With r²SCAN+rVV10, we obtain for CsKMg₂F₆ (space group No. 63) a shear modulus of 33 GPa and a Young's modulus of 84 GPa.

Calculations on Hf₂TiO₆ (space group No. 60) with r2SCAN meta-GGA yield a shear modulus of 74 GPa and a Young's modulus of 194 GPa.

Calculations on Tl₂U₂O₇ (space group No. 74) with r2SCAN meta-GGA yield a shear modulus of 37 GPa and a Young's modulus of 96 GPa.

Calculations on SmTaON2 (space group P212121) with r2SCAN meta-GGA yield a shear modulus of 118 GPa and a Young's modulus of 298 GPa.

Calculations on KCoGa₆ (space group No. 123) with r²SCAN+rVV10 yield a shear modulus of 30 GPa and a Young's modulus of 77 GPa.

Calculations on Mg₄TeSe₂S (space group No. 25) with r²SCAN+rVV10 yield a shear modulus of 17 GPa and a Young's modulus of 45 GPa.

Calculations on CrAu4Al (space group Pmmm) with r2SCAN meta-GGA yield a shear modulus of 22 GPa and a Young's modulus of 62 GPa.

Calculations on Ta₃Pd₄ (space group No. 123) with r2SCAN meta-GGA yield a shear modulus of 62 GPa and a Young's modulus of 170 GPa.

Calculations on pyrochlore dysprosium pyrogermanate with r2SCAN meta-GGA yield a shear modulus of 126 GPa and a Young's modulus of 318 GPa.

Calculations on Mg₉Zn₁₀SnTe₂₀ (space group No. 82) with r2SCAN meta-GGA yield a shear modulus of 13 GPa and a Young's modulus of 34 GPa.

Calculations on TlCo₂PtO₆ (space group No. 63) with r2SCAN meta-GGA yield a shear modulus of 33 GPa and a Young's modulus of 85 GPa.

With r2SCAN meta-GGA, we obtain for TiTcSi (space group No. 189) a shear modulus of 132 GPa and a Young's modulus of 330 GPa.